## 3R-MoS2 (R3m), Sr on Mo's site
r2SCAN+rVV10 results
remark: the spin is unsure
unpaired-spin count for q = 0: 2
unpaired-spin count for q = -1: 1
unpaired-spin count for q = -2: 0.0
local magnetic moment on the Sr atom in charge state -1, within its PAW sphere: 0.04 μB

## HfO4Zr (Cmmm), Pt-for-Hf substitution (Pt_{Hf})
DFT (r2SCAN) results
remark: the spin is unsure
unpaired-spin count for q = +2: 2
unpaired-spin count for q = +1: 1
unpaired-spin count for q = 0: 0.0
unpaired-spin count for q = -1: 1
unpaired-spin count for q = -2: 0.0
unpaired-spin count for q = -4: 0.0

## rhombohedral AlLaO3, Pd-for-La substitution (Pd_{La})
DFT (r2SCAN) results
remark: the spin is unsure
unpaired-spin count for q = +1: 0.0
unpaired-spin count for q = 0: 1
unpaired-spin count for q = -1: 2
unpaired-spin count for q = -2: 1
unpaired-spin count for q = -3: 0.0
local magnetic moment on the Pd atom in charge state 0, within its PAW sphere: 0.60 μB

## luzonite AlAs4Ga3, Au-for-Al substitution (Au_{Al}), atomically ordered alloy
DFT (r2SCAN) results
remark: the spin is unsure
unpaired-spin count for q = -1: 1
unpaired-spin count for q = -2: 0.0
local magnetic moment on the Au atom in charge state -1, within its PAW sphere: 0.18 μB